{"formula": "monoclinic CaP₂O₄F₄", "sg": "C2/c", "xc": "PBEsol, at the excited state's structure", "depth of the Ce³⁺ 5d level below the conduction band minimum [eV]": 1.28}